Simulation summary

Compound	Space group	Functional	Number of electrons in occupied 5d states per La atom	Occupied La 5d band center relative to the Fermi level [eV]	Number of electrons in occupied 4f states per La atom	Occupied La 4f band center relative to the Fermi level [eV]	Number of electrons in occupied 5s states per In atom	Occupied In 5s band center relative to the Fermi level [eV]
In4MgLa5	P4/mmm, tetragonal	r2SCAN	2.3	-1.51	0.1	-0.85	1.2	-5.32